DFT results

Hf3NbTi4Si8 (Pmm2) by DFT-r2SCAN (remark: doubtful: it includes the strain energy of another functional's geometry) => energy of formation -0.46 eV/atom
(11-20)-oriented trigonal MgZnSSe surface (P3m1), 6.1 Å film by PBE+U (remark: doubtful: it includes the strain energy of another functional's geometry) => surface energy 0.44 J/m2
La2SO6 (C2/c), (001) surface, 11.9 Å film by DFT-PBEsol => electron affinity 0.96 eV
monoclinic MoReS₃Se (Pm), isolated sheet, 1 layer by r²SCAN+D3(BJ) => calculated band gap 0.00 eV
(10-10)-oriented trigonal ZrTa₂C₃ surface (P-3m1), 5.5 Å film by DFT-PBEsol => work function 4.56 eV
(010)-oriented orthorhombic TiTaCoAl₃ surface (Amm2), 3.7 Å film by DFT-r2SCAN => mean distance to the nearest neighbour 2.464 Å, distance between the film's outermost nuclei 3.248 Å, shortest distance between two atoms 2.368 Å
tetragonal CuO (P4₂/mmc), Cl replacing O, under +1% of biaxial strain in the (001) plane, 25% Cl by r²SCAN+D4 => density of states within about 0.4 eV of the Fermi level 0.605 states/eV per atom
tetragonal CsO₂ (I4/mmm), neutral Cs vacancy, under -2% of biaxial strain in the (001) plane, 24-atom cell by DFT-PBEsol => mean outward shift of the defect site's first shell of neighbours 0.070 Å, largest shift of a host atom 0.495 Å
(10-11)-oriented hexagonal close-packed Rh surface, 6.2 Å film by optB88-vdW => density of states within about 0.2 eV of the Fermi level 1.794 states/eV per atom
monoclinic TaAsP (C2/m), neutral Ta vacancy, 36-atom cell by DFT-r2SCAN => density of states within about 0.4 eV of the Fermi level 0.237 states/eV per atom
monoclinic NaScZn₄N₄ (P2/m) by HSEsol => calculated widest gap near the Fermi level 2.054 eV, calculated gap between filled and empty levels 2.054 eV
monoclinic WTiNb₂O₈ (Pm) by DFT-PBE => density of states within about 0.4 eV of the Fermi level 0.471 states/eV per atom
(110)-oriented cubic HgTe surface (F-43m), 11.8 Å film by DFT-HSE06 => calculated band gap 0.89 eV; vs lab value: bulk HgTe (zincblende, F-43m): band gap = 0.0 eV (298 K, zero-gap, direct)
Ni2PAs (C2/m) by PET-OMat-S (machine-learned potential) => lowest optical phonon at the zone centre (negative if imaginary) 80.24 cm⁻¹
In6N5P (P3m1), Sn substituting for In (site 6 of 6), 16.7% Sn by DFT-PBEsol => density of states within about 0.4 eV of the Fermi level 0.160 states/eV per atom
rhombohedral Ge₉Si (R3m), neutral Cu in an interstitial position, 40-atom cell, Si-rich by DFT-PBEsol => defect formation energy 1.40 eV